1. P6₃/mmc Ru(101̄0) on C2/m MgMoO₄(110): r2SCAN+rVV10 (remark: this method failed a lab check: work of separation) work per unit area to separate the interface into two free surfaces 1.28 J/m2
2. Pnma Ni₂Si(101) on P6₃/mmc Ru(101̄0), lattice match 4: r2SCAN+rVV10 work per unit area to separate the interface into two free surfaces 4.88 J/m2, minimum interfacial distance 2.35 Å, work function of Ni₂Si minus that of Ru 0.119 eV